DFT results

With r2SCAN+rVV10, we obtain for an unsupported 8-cation-layer (101) slab cleaved from ferroelectric o-HfO2 (Pca21) (polar axis c, in-plane lattice relaxed, with areas as cut, with 1 × (OH⁻ added on the positive face and H⁺ added on the negative face) per 36 Å² cell) (remark: not checked against measurements) a cation interlayer relaxation Δd_1,2 vs. bulk (counted from the P+ surface) of -9.3 %, a cation interlayer relaxation Δd_2,3 vs. bulk (counted from the P+ surface) of 1.3 %, a cation interlayer relaxation Δd_3,4 vs. bulk (counted from the P+ surface) of 0.3 %, a cation interlayer relaxation Δd_4,5 vs. bulk (counted from the P+ surface) of 1.6 %, a cation interlayer relaxation Δd_5,6 vs. bulk (counted from the P+ surface) of -1.1 % and a cation interlayer relaxation Δd_6,7 vs. bulk (counted from the P+ surface) of 6.5 %.
With r2SCAN+rVV10, we obtain for an unsupported 12-cation-layer (101) slab cleaved from ferroelectric o-Hf0.5Zr0.5O2 (Pca21) (polar axis along c, alternating Hf and Zr planes, 1 OH⁻ adsorbed on the positive surface and 1 H⁺ on the negative surface per 37 Å² cell) (remark: not checked against measurements) a cation interlayer relaxation Δd_1,2 vs. bulk (counted from the P+ surface) of -9.3 %, a cation interlayer relaxation Δd_2,3 vs. bulk (counted from the P+ surface) of 1.1 %, a cation interlayer relaxation Δd_3,4 vs. bulk (counted from the P+ surface) of 0.6 %, a cation interlayer relaxation Δd_4,5 vs. bulk (counted from the P+ surface) of -0.5 %, a cation interlayer relaxation Δd_5,6 vs. bulk (counted from the P+ surface) of -0.4 % and a cation interlayer relaxation Δd_6,7 vs. bulk (counted from the P+ surface) of 0.1 %.